Relaxed structures from a DFT study of Hg on Zn's site at the threading mixed (a+c) dislocation in ZnO (P63mc)

They can include metastable forms and reference structures, such as a clean host or a free molecule. Learned potentials proposed many of the starting structures, and made any amorphous part.

The defect in the dipole's cell (HgO336Zn335), relaxed in r2SCAN:
672
Lattice="19.4025 -19.5811 2.2742 19.1206 19.5811 -3.3933 0 0 10.4225" pbc="T T T"
O 21.899 9.3 -1.959
O 17.116 12.095 -2.004
O 23.558 12.126 -1.987
O 20.354 12.102 -1.924
O 15.665 14.974 -1.947
Zn 28.363 7.485 -1.769
O 18.919 14.911 -1.818
O 22.145 14.926 -1.815
Zn 26.734 10.248 -1.612
Zn 13.825 10.254 -1.648
O 17.661 17.724 -1.602
O 20.875 17.716 -1.602
Zn 15.413 7.34 -1.508
Zn 15.478 13.059 -1.454
Zn 26.882 4.749 -1.367
Zn 25.155 7.488 -1.425
Zn 17.026 10.203 -1.419
Zn 23.517 10.261 -1.386
Zn 25.187 13.058 -1.402
Zn 18.692 7.414 -1.307
Zn 21.949 7.458 -1.278
Zn 20.281 10.227 -1.325
Zn 18.723 13.014 -1.294
Zn 21.965 13.04 -1.279
Zn 17.289 15.821 -1.169
Zn 20.509 4.664 -1.102
Zn 23.727 4.689 -1.145
Zn 20.532 15.825 -1.12
Zn 35.751 0.897 -0.974
Zn 32.559 1.289 -0.951
Zn 28.874 2.116 -1.041
Zn 25.722 1.942 -0.909
Zn 19.277 18.619 -0.887
Zn 30.629 -0.451 -0.765
Zn 19.348 1.901 -0.82
Zn 22.541 1.905 -0.832
O 32.909 4.764 -0.673
Zn 21.309 -0.889 -0.487
Zn 24.487 -0.878 -0.519
Zn 27.602 -0.765 -0.521
O 8.453 1.939 -0.515
O 11.652 1.883 -0.532
Zn 34.599 3.756 -0.436
O 7.221 4.704 -0.286
Zn 26.53 -3.659 -0.173
Zn 13.007 0.554 -0.217
O 31.923 -4.533 -0.091
Hg 29.989 -3.384 -0.061
O 10.552 4.621 -0.124
O 9.03 7.474 -0.081
Zn 3.651 0.914 0.032
Zn 6.849 0.929 0.013
Zn 10.028 0.873 0
O 29.869 4.767 0.019
Zn 28.368 -6.431 0.148
O 10.696 10.313 0.062
Zn 17.027 -3.749 0.151
Zn 5.587 3.731 0.246
O 12.306 7.381 0.174
O 28.266 7.529 0.197
Zn 8.834 3.711 0.308
O 13.876 10.285 0.348
Zn 31.571 3.982 0.411
O 13.955 4.4 0.356
Zn 7.364 6.539 0.437
O 26.664 10.293 0.357
Zn 31.649 -6.401 0.509
Zn 12.124 3.568 0.517
O 15.473 7.351 0.491
O 25.118 7.486 0.543
O 15.519 13.103 0.538
O 12.343 -4.738 0.64
O 26.851 4.707 0.6
Zn 10.594 6.464 0.607
Zn 29.939 6.626 0.617
O 17.059 10.224 0.569
O 23.484 10.284 0.587
O 25.126 13.113 0.572
Zn 15.581 -6.586 0.688
O 33.841 -1.741 0.686
O 18.718 7.401 0.679
O 21.947 7.445 0.698
O 20.282 10.242 0.655
O 18.729 13.053 0.69
O 21.937 13.082 0.698
O 10.743 -7.498 0.803
O 17.247 4.544 0.779
O 23.739 4.646 0.83
Zn 12.23 9.274 0.803
Zn 28.335 9.38 0.816
O 17.29 15.882 0.82
Zn 33.426 -3.669 0.929
O 28.965 1.962 0.935
O 20.529 4.62 0.883
Zn 13.823 6.32 0.942
O 20.505 15.882 0.863
Zn 14.046 -3.939 1.048
O 35.759 0.993 1.01
O 32.569 1.324 1.023
Zn 13.823 12.171 0.983
O 25.786 1.853 1.075
Zn 26.774 6.598 1.083
Zn 15.408 9.251 1.082
Zn 25.124 9.352 1.131
O 19.241 18.685 1.092
O 7.593 -7.472 1.189
Zn 12.423 -6.6 1.223
O 9.298 -4.694 1.213
O 30.606 -0.613 1.184
O 16.164 1.716 1.185
O 19.372 1.827 1.165
O 22.579 1.845 1.151
Zn 28.49 3.841 1.158
Zn 17.081 12.094 1.217
Zn 17.077 6.465 1.259
Zn 23.579 6.539 1.324
Zn 18.661 9.292 1.256
Zn 21.911 9.324 1.277
Zn 20.342 12.1 1.307
Zn 23.568 12.13 1.252
Zn 15.604 14.933 1.274
Zn 10.82 -9.351 1.403
O 27.716 -0.93 1.444
Zn 35.5 -0.929 1.414
Zn 15.578 3.621 1.36
Zn 20.346 6.521 1.378
Zn 18.892 14.882 1.41
Zn 22.128 14.905 1.42
O 6.204 -4.639 1.473
O 11.329 -1.955 1.517
O 21.339 -0.963 1.496
O 24.543 -0.955 1.461
Zn 25.364 3.742 1.475
O 34.525 3.868 1.52
O 14.922 -1.379 1.556
O 18.119 -1.025 1.56
Zn 32.488 -0.663 1.574
Zn 18.897 3.721 1.557
Zn 22.158 3.735 1.581
Zn 17.644 17.663 1.625
Zn 20.853 17.677 1.628
Zn 9.253 -6.58 1.706
O 8.166 -1.827 1.658
O 12.965 0.583 1.738
Zn 10.947 -3.844 1.766
O 23.354 -3.75 1.783
O 26.634 -3.75 1.824
O 4.964 -1.835 1.753
Zn 27.452 1.009 1.782
Zn 30.7 1.511 1.779
Zn 34.226 1.951 1.813
O 20.134 -3.762 1.863
Zn 17.82 0.901 1.928
Zn 20.993 0.944 1.898
Zn 24.207 0.954 1.858
O 20.137 -14.893 2.041
O 23.356 -14.885 1.961
O 21.906 -6.548 2.033
O 25.15 -6.536 2.001
O 10.046 0.949 1.972
O 3.673 0.959 2.013
O 6.877 0.981 1.992
O 21.9 -12.117 2.117
O 25.147 -12.099 2.086
O 23.571 -9.326 2.102
O 26.834 -9.305 2.145
O 28.426 -6.481 2.139
O 16.966 -3.887 2.111
Zn 7.826 -3.717 2.091
Zn 14.85 0.628 2.107
O 20.342 -9.345 2.213
O 18.694 -6.596 2.23
Zn 4.635 -3.723 2.234
O 30.018 -3.682 2.228
Zn 22.959 -1.852 2.21
Zn 26.157 -1.846 2.193
Zn 29.394 -1.738 2.207
O 5.61 3.779 2.231
Zn 19.848 -18.697 2.349
O 16.982 -14.833 2.251
O 18.692 -12.096 2.293
Zn 19.763 -1.862 2.274
Zn 13.049 -1.461 2.34
Zn 9.826 -0.976 2.346
O 31.379 3.67 2.259
O 8.876 3.778 2.298
Zn 16.583 -1.977 2.375
Zn 6.587 -0.923 2.431
O 7.386 6.578 2.42
Zn 21.768 -15.881 2.55
O 17.115 -9.336 2.49
O 31.703 -6.368 2.507
Zn 21.769 -4.647 2.526
Zn 24.991 -4.629 2.491
Zn 3.364 -0.938 2.481
O 12.207 3.672 2.521
O 15.485 -12.083 2.631
Zn 28.29 -4.561 2.631
Zn 33.053 4.639 2.581
O 10.636 6.502 2.595
O 29.856 6.527 2.583
Zn 18.584 -15.905 2.674
Zn 23.536 -13.059 2.682
Zn 25.201 -10.236 2.736
Zn 23.542 -7.441 2.675
Zn 26.779 -7.407 2.708
O 15.49 -6.552 2.652
Zn 18.632 -4.698 2.709
Zn 11.729 1.738 2.687
Zn 2.074 1.852 2.738
Zn 5.281 1.882 2.707
Zn 8.49 1.872 2.717
Zn 20.325 -13.079 2.781
Zn 21.984 -10.267 2.776
Zn 28.439 -10.23 2.84
Zn 20.354 -7.473 2.797
O 12.275 9.279 2.8
O 28.262 9.316 2.783
O 13.919 -9.313 2.91
Zn 30.031 -7.362 2.923
O 13.847 -3.673 2.9
O 33.45 -3.584 2.926
Zn 7.237 4.675 2.939
O 13.878 6.32 2.945
Zn 17.154 -13.044 3.034
Zn 18.784 -10.259 2.97
O 13.866 12.184 2.983
O 12.311 -12.056 3.109
Zn 17.167 -7.474 3.094
Zn 31.653 -4.447 3.099
O 28.358 3.699 3.125
Zn 10.532 4.579 3.087
O 26.699 6.52 3.051
Zn 9.005 7.471 3.138
O 15.445 9.24 3.077
O 25.082 9.315 3.1
O 12.333 -6.512 3.191
Zn 15.505 -4.664 3.2
O 17.11 6.427 3.248
O 18.676 9.276 3.24
O 17.103 12.105 3.209
O 23.556 12.126 3.224
Zn 15.595 -10.251 3.319
Zn 30.048 4.697 3.261
O 23.537 6.483 3.298
O 21.898 9.299 3.252
Zn 10.652 10.322 3.28
O 20.349 12.105 3.287
O 15.612 14.993 3.272
O 10.733 -9.286 3.37
O 35.468 -0.86 3.391
O 15.643 3.543 3.366
O 25.286 3.658 3.447
O 20.34 6.477 3.358
Zn 12.24 7.372 3.382
Zn 28.364 7.48 3.442
O 18.9 14.916 3.397
O 22.138 14.927 3.398
Zn 13.992 -12.997 3.475
O 32.423 -0.606 3.538
O 18.903 3.655 3.547
Zn 13.839 4.399 3.536
Zn 14.006 -7.472 3.558
O 22.12 3.663 3.561
Zn 26.734 10.246 3.599
Zn 13.818 10.276 3.561
O 17.654 17.724 3.61
O 20.871 17.715 3.611
O 9.166 -6.506 3.674
O 10.806 -3.707 3.73
O 30.612 1.344 3.742
Zn 15.411 7.347 3.703
Zn 12.409 -10.22 3.771
O 24.135 0.867 3.839
O 27.352 0.921 3.763
O 34.225 2.08 3.787
Zn 26.887 4.74 3.842
Zn 25.157 7.484 3.785
Zn 17.023 10.209 3.793
Zn 23.517 10.26 3.825
Zn 15.467 13.072 3.765
Zn 25.186 13.056 3.81
Zn 12.512 -4.679 3.89
Zn 33.827 -1.854 3.896
O 17.778 0.829 3.905
O 20.944 0.865 3.877
Zn 18.692 7.416 3.904
Zn 21.95 7.456 3.933
Zn 20.28 10.228 3.886
Zn 18.718 13.016 3.919
Zn 21.963 13.04 3.933
Zn 10.841 -7.454 4.05
Zn 17.208 4.6 3.988
Zn 17.261 15.823 4.04
O 7.736 -3.636 4.063
O 14.771 0.575 4.067
Zn 20.512 4.663 4.109
Zn 23.733 4.682 4.065
Zn 20.522 15.824 4.091
O 4.578 -3.659 4.211
O 22.907 -1.923 4.188
O 26.104 -1.918 4.169
O 29.291 -1.855 4.192
Zn 35.749 0.9 4.239
Zn 28.885 2.095 4.179
O 19.86 -18.64 4.331
O 19.71 -1.937 4.252
O 12.962 -1.326 4.303
O 9.736 -0.884 4.332
Zn 32.543 1.274 4.255
Zn 25.739 1.921 4.299
Zn 19.272 18.618 4.325
Zn 7.635 -7.458 4.435
O 16.584 -2.105 4.352
O 6.515 -0.848 4.412
Zn 16.148 1.851 4.395
Zn 19.351 1.9 4.39
Zn 22.549 1.901 4.378
O 21.775 -15.834 4.529
Zn 9.331 -4.722 4.461
O 21.707 -4.693 4.5
O 24.954 -4.671 4.473
O 3.313 -0.874 4.46
Zn 30.657 -0.529 4.458
O 32.91 4.768 4.534
O 18.569 -15.839 4.649
O 28.281 -4.6 4.637
O 23.537 -13.023 4.66
O 25.205 -10.219 4.716
O 23.516 -7.452 4.653
O 26.791 -7.417 4.696
O 18.534 -4.759 4.676
Zn 6.2 -4.659 4.714
Zn 21.318 -0.893 4.723
Zn 24.511 -0.888 4.693
Zn 27.662 -0.822 4.656
O 2.027 1.908 4.716
O 5.238 1.937 4.686
O 8.454 1.939 4.696
O 11.653 1.884 4.679
O 20.303 -13.041 4.755
O 21.958 -10.251 4.75
O 28.471 -10.213 4.83
O 20.292 -7.488 4.766
Zn 11.25 -2.078 4.758
Zn 14.891 -1.303 4.789
Zn 18.104 -0.915 4.783
Zn 34.594 3.75 4.772
O 18.729 -10.252 4.938
O 30.088 -7.365 4.924
Zn 8.13 -1.879 4.889
O 7.221 4.705 4.925
O 17.1 -13.006 4.999
Zn 23.332 -3.688 5.006
Zn 26.569 -3.662 5.031
Zn 4.937 -1.872 4.984
Zn 13.009 0.554 4.994
Zn 18.282 -17.74 5.097
O 17.074 -7.513 5.06
O 31.712 -4.415 5.124
Zn 20.136 -3.683 5.095
O 10.552 4.622 5.088
O 9.03 7.476 5.13
Zn 23.395 -14.915 5.194
Zn 25.135 -6.484 5.235
O 15.348 -4.777 5.154
Zn 29.876 -3.564 5.225
Zn 3.652 0.915 5.243
Zn 6.85 0.929 5.224
Zn 10.029 0.873 5.211
O 29.871 4.775 5.224
Zn 20.2 -14.933 5.28
Zn 25.155 -12.099 5.316
O 15.511 -10.274 5.285
Zn 23.581 -9.298 5.336
Zn 21.915 -6.495 5.269
O 10.696 10.316 5.277
O 13.892 -13.05 5.438
Zn 21.938 -12.12 5.355
Zn 26.816 -9.278 5.369
Zn 28.381 -6.444 5.361
Zn 17.03 -3.75 5.361
O 12.306 7.383 5.385
O 28.266 7.533 5.407
Zn 17.074 -14.898 5.498
Zn 18.761 -12.115 5.538
Zn 20.381 -9.321 5.455
O 13.897 -7.522 5.522
Zn 18.735 -6.542 5.474
Zn 5.587 3.732 5.457
Zn 8.834 3.711 5.519
Zn 31.575 3.995 5.624
O 13.954 4.402 5.566
Zn 7.364 6.54 5.648
O 13.87 10.298 5.556
O 26.663 10.295 5.568
O 12.32 -10.272 5.736
Zn 17.185 -9.348 5.734
Zn 31.623 -6.346 5.691
Zn 12.124 3.568 5.728
O 15.47 7.356 5.701
O 26.847 4.717 5.807
Zn 10.593 6.466 5.818
Zn 29.939 6.632 5.827
O 25.115 7.491 5.753
O 17.055 10.231 5.78
O 23.482 10.286 5.798
O 15.507 13.114 5.753
O 25.125 13.114 5.783
Zn 15.577 -12.135 5.876
Zn 15.581 -6.587 5.899
O 12.343 -4.739 5.852
O 33.829 -1.72 5.895
O 18.716 7.405 5.89
O 21.945 7.448 5.909
O 20.279 10.244 5.866
O 18.723 13.055 5.901
O 21.934 13.082 5.909
O 10.743 -7.5 6.015
O 17.245 4.547 5.99
O 23.735 4.652 6.039
Zn 12.231 9.276 6.014
Zn 28.334 9.383 6.027
O 17.273 15.884 6.027
Zn 33.345 -3.642 6.089
O 20.526 4.622 6.093
O 20.499 15.882 6.073
Zn 14.007 -9.362 6.155
O 35.764 0.994 6.223
O 32.581 1.36 6.226
O 28.961 1.986 6.15
Zn 13.823 6.322 6.153
Zn 13.807 12.187 6.191
Zn 14.046 -3.941 6.258
O 25.776 1.867 6.279
Zn 26.772 6.605 6.294
Zn 15.402 9.259 6.29
Zn 25.123 9.356 6.342
O 19.235 18.684 6.304
Zn 12.419 -12.117 6.355
O 7.592 -7.473 6.4
Zn 12.423 -6.602 6.435
O 9.297 -4.695 6.425
O 30.622 -0.522 6.403
O 16.163 1.717 6.396
O 19.37 1.829 6.376
O 22.575 1.849 6.361
Zn 28.488 3.86 6.365
Zn 17.071 12.102 6.428
Zn 17.075 6.468 6.469
Zn 23.577 6.544 6.534
Zn 18.657 9.296 6.467
Zn 21.908 9.327 6.487
Zn 20.337 12.103 6.518
Zn 23.566 12.132 6.463
Zn 15.569 14.953 6.475
Zn 10.82 -9.352 6.614
O 27.669 -0.891 6.616
Zn 35.494 -0.929 6.628
Zn 15.578 3.622 6.57
Zn 20.344 6.524 6.588
Zn 18.879 14.887 6.618
Zn 22.123 14.907 6.63
O 6.201 -4.639 6.685
O 11.329 -1.956 6.728
O 21.334 -0.962 6.706
O 24.535 -0.949 6.672
Zn 25.361 3.752 6.683
O 34.528 3.88 6.729
O 14.922 -1.378 6.768
O 18.118 -1.024 6.771
Zn 32.497 -0.627 6.797
Zn 18.895 3.723 6.767
Zn 22.155 3.737 6.79
Zn 17.636 17.663 6.834
Zn 20.849 17.677 6.838
Zn 9.253 -6.581 6.917
O 8.165 -1.828 6.87
O 12.965 0.582 6.949
Zn 10.947 -3.845 6.977
O 23.348 -3.75 6.989
O 26.602 -3.73 7.017
O 4.962 -1.836 6.965
Zn 27.441 1.03 6.983
Zn 30.703 1.535 6.992
Zn 34.238 1.963 7.022
O 18.231 -17.672 7.073
O 20.132 -3.762 7.073
Zn 17.819 0.902 7.139
Zn 20.991 0.945 7.108
Zn 24.204 0.958 7.066
O 23.356 -14.885 7.172
O 21.906 -6.548 7.245
O 25.152 -6.533 7.216
O 10.046 0.948 7.183
O 3.673 0.957 7.224
O 6.877 0.979 7.203
O 20.136 -14.893 7.252
O 21.9 -12.116 7.328
O 25.148 -12.098 7.296
O 23.571 -9.325 7.312
O 28.427 -6.489 7.343
O 16.966 -3.886 7.322
Zn 7.824 -3.718 7.302
O 29.953 -3.632 7.255
Zn 29.364 -1.694 7.27
Zn 14.849 0.629 7.318
O 20.342 -9.345 7.425
O 26.834 -9.301 7.353
O 18.694 -6.596 7.441
Zn 4.631 -3.724 7.445
Zn 22.954 -1.852 7.416
Zn 26.153 -1.83 7.414
O 5.61 3.777 7.442
O 16.978 -14.836 7.462
O 18.692 -12.097 7.505
Zn 19.761 -1.862 7.485
O 31.379 3.692 7.468
O 8.876 3.777 7.509
Zn 19.848 -18.696 7.56
Zn 16.582 -1.977 7.586
Zn 13.049 -1.461 7.55
Zn 9.826 -0.977 7.557
Zn 6.586 -0.924 7.642
O 7.386 6.575 7.631
O 17.116 -9.336 7.701
O 31.683 -6.342 7.696
Zn 21.766 -4.647 7.737
Zn 24.982 -4.624 7.706
Zn 3.362 -0.939 7.692
O 12.207 3.67 7.732
Zn 21.767 -15.881 7.761
O 15.486 -12.082 7.841
Zn 28.26 -4.552 7.784
Zn 33.058 4.644 7.796
O 10.636 6.499 7.806
O 29.855 6.535 7.794
Zn 18.583 -15.905 7.885
Zn 23.536 -13.058 7.892
Zn 25.202 -10.234 7.946
Zn 23.543 -7.441 7.887
Zn 26.782 -7.404 7.93
O 15.49 -6.551 7.863
Zn 18.631 -4.698 7.921
Zn 11.729 1.736 7.898
Zn 2.075 1.851 7.949
Zn 5.281 1.881 7.918
Zn 8.49 1.871 7.928
Zn 20.325 -13.079 7.992
Zn 21.985 -10.266 7.988
Zn 28.437 -10.228 8.05
Zn 20.354 -7.473 8.009
O 12.273 9.275 8.01
O 28.262 9.32 7.994
O 13.92 -9.312 8.12
Zn 30.025 -7.359 8.139
O 13.847 -3.672 8.11
O 33.415 -3.565 8.096
Zn 17.153 -13.046 8.244
Zn 18.783 -10.26 8.181
Zn 7.237 4.673 8.15
O 13.878 6.317 8.156
O 13.889 12.149 8.189
O 12.313 -12.053 8.32
Zn 17.167 -7.474 8.305
Zn 31.629 -4.434 8.26
O 28.355 3.72 8.333
Zn 10.532 4.577 8.299
O 26.697 6.527 8.262
Zn 9.005 7.468 8.349
O 15.453 9.228 8.285
O 25.082 9.318 8.311
O 12.333 -6.511 8.403
Zn 15.505 -4.664 8.411
Zn 15.595 -10.25 8.53
Zn 30.049 4.706 8.476
O 17.112 6.424 8.458
O 23.535 6.488 8.508
O 18.679 9.272 8.45
Zn 10.649 10.32 8.488
O 10.734 -9.284 8.581
O 35.455 -0.863 8.605
O 15.642 3.542 8.577
O 20.34 6.477 8.568
Zn 12.239 7.368 8.594
Zn 13.994 -12.994 8.686
O 25.28 3.672 8.656
Zn 13.838 4.397 8.747
Zn 14.006 -7.471 8.769
O 32.411 -0.59 8.762
O 18.902 3.655 8.757
O 22.117 3.666 8.772
O 9.165 -6.505 8.885
O 10.806 -3.708 8.941
Zn 12.41 -10.217 8.982
O 24.127 0.876 9.049
O 27.332 0.959 8.97
O 30.631 1.417 8.971
O 34.235 2.088 8.999
Zn 12.512 -4.678 9.101
Zn 33.805 -1.856 9.109
O 17.776 0.829 9.116
O 20.94 0.867 9.088
O 29.198 -1.653 9.217
Zn 17.207 4.598 9.2
Zn 10.841 -7.453 9.261
O 7.735 -3.636 9.274
O 14.77 0.575 9.278
O 4.575 -3.659 9.422
O 22.893 -1.922 9.396
O 26.084 -1.905 9.394
O 19.861 -18.642 9.542
O 19.704 -1.937 9.463
O 12.961 -1.326 9.514
O 9.735 -0.884 9.544
Zn 7.634 -7.457 9.646
O 16.582 -2.105 9.563
O 6.514 -0.848 9.623
Zn 16.146 1.851 9.607
O 21.775 -15.836 9.74
Zn 9.331 -4.722 9.672
O 21.694 -4.695 9.711
O 24.92 -4.672 9.686
O 3.31 -0.875 9.672
O 28.141 -4.654 9.754
O 18.571 -15.839 9.86
O 23.536 -13.025 9.87
O 25.202 -10.225 9.926
O 23.512 -7.456 9.864
O 26.782 -7.432 9.915
O 18.529 -4.76 9.887
Zn 6.198 -4.658 9.925
O 2.027 1.908 9.927
O 5.238 1.937 9.897
O 20.304 -13.042 9.966
O 21.957 -10.252 9.961
O 28.47 -10.217 10.039
O 20.29 -7.489 9.977
Zn 11.249 -2.078 9.97
Zn 14.889 -1.303 10
Zn 18.099 -0.914 9.994
O 18.729 -10.251 10.149
O 30.085 -7.359 10.143
Zn 8.128 -1.879 10.1
O 17.102 -13.002 10.209
Zn 23.311 -3.682 10.221
Zn 4.935 -1.872 10.195
Zn 18.286 -17.739 10.309
O 17.073 -7.512 10.272
Zn 20.128 -3.681 10.307
Zn 23.395 -14.917 10.406
Zn 25.133 -6.484 10.44
O 15.345 -4.776 10.365
Zn 20.202 -14.932 10.492
Zn 25.154 -12.103 10.527
O 15.511 -10.272 10.496
Zn 23.581 -9.3 10.547
Zn 21.914 -6.495 10.48
O 13.893 -13.046 10.65
Zn 21.938 -12.121 10.567
Zn 26.813 -9.288 10.582
Zn 17.079 -14.894 10.708
Zn 18.763 -12.113 10.749
Zn 20.382 -9.321 10.666
O 13.897 -7.522 10.734
Zn 18.734 -6.542 10.685
O 12.32 -10.269 10.947
Zn 17.185 -9.348 10.946
Zn 15.579 -12.133 11.087
Zn 14.008 -9.361 11.366
Zn 12.42 -12.114 11.566
O 18.232 -17.672 12.285
